{"compound": "tetragonal BaFe2HfO6", "space_group": "P4/mmm", "method": "DFT (PBE)", "total magnetic moment per atom [Bohr magnetons per atom]": 0.42}